DFT results

revPBE predicts that a 2D slab of germanium(II) iodide (remark: without LO-TO splitting) has a highest phonon wavenumber at q = 0 (without LO–TO splitting) of 171 1/cm.
CHGNet 0.3.0 (machine-learned potential) gives α-diplatinum silicide (uniaxial strain ∥ [100]: +2.4%) (remark: without LO-TO splitting) a highest phonon wavenumber at q = 0 (without LO–TO splitting) of 207 1/cm.
PBE predicts that Pb2TeS (No. 123) ([110]–[001] shear strain: +3.6%) (remark: without LO-TO splitting) has a highest phonon wavenumber at q = 0 (without LO–TO splitting) of 87 1/cm.
PET-MAD-S 1.6 (machine-learned potential) gives caesium hexachlorogermanate (No. 225) (-1.5% (001) biaxial strain) (remark: without LO-TO splitting) a highest phonon wavenumber at q = 0 (without LO–TO splitting) of 297 1/cm.
PET-OMat-S+D3(BJ) (machine-learned potential) predicts that a 2D slab of BiSbSe2Te (both in-plane lattice constants changed by +0.75%) (remark: without LO-TO splitting) has a highest phonon wavenumber at q = 0 (without LO–TO splitting) of 188 1/cm.
PBE gives MgZn2S2Se (No. 156) (+1.5% (0001) biaxial strain) (remark: without LO-TO splitting) a highest phonon wavenumber at q = 0 (without LO–TO splitting) of 338 1/cm.
AM05 gives CsPbBr2Cl (No. 123) (-2% (110) biaxial strain) (remark: without LO-TO splitting) a highest phonon wavenumber at q = 0 (without LO–TO splitting) of 183 1/cm.
PET-OMat-S (machine-learned potential) predicts that YBi2 (No. 63) (remark: without LO-TO splitting) has a highest phonon wavenumber at q = 0 (without LO–TO splitting) of 124 1/cm.